Computed values

r2SCAN run on HfTi2GeO8 (Pm), neutral Ge interstitial, 24-atom cell, from the pure elements finished: formation energy E_f = 1.88 eV
r2SCAN run on Ca2IrZn6 (P-3m1), (0001) face, 11.9 Å slab finished: workfunction = 4.03 eV